First-principles data

Formula & System & Method & Remark & Result \\
\hline
slab model of the monoclinic ZrO$_{2}$ (111) surface (P21/c, free-standing, 6 cation layers) & clean surfaces, 2 La substituting for Zr and 1 O vacancy per 49 Å² cell, dopants in the subsurface (second) cation layer & PBEsol on r²SCAN+rVV10 geometries & not checked against measurements & solution energy (hexagonal La$_{2}$O$_{3}$ consumed, monoclinic ZrO$_{2}$ formed) 0.073 eV per La; vacuum-level offset of the doped film minus that of the undoped film (dopant-side face relative to the opposite face) -0.58 eV \\
slab model of the monoclinic HfO$_{2}$ ($\bar{1}$11) surface (P21/c, free-standing, 6 cation layers) & 2 H$_{2}$O adsorbed on each face and 2 La for Hf with 1 V_O, all per 44 Å² cell, dopants mid-slab & r²SCAN on r²SCAN+rVV10 geometries & not checked against measurements & solution energy (hexagonal La$_{2}$O$_{3}$ consumed, monoclinic HfO$_{2}$ formed) 1.093 eV per La \\
slab model of the monoclinic Hf$_{0.5}$Zr$_{0.5}$O$_{2}$ ($\bar{1}$11) surface (P21/c, free-standing, 6 cation layers) & Hf and Zr in alternate planes, with 2 H2O taken up on each face, doped with 2 La for Hf and 1 O vacancy per 44 Å² cell, dopants in the second cation layer at the face with the higher vacuum level before doping & r²SCAN+rVV10 & not checked against measurements & solution energy (hexagonal La$_{2}$O$_{3}$ consumed, monoclinic HfO$_{2}$ formed) 0.814 eV per La \\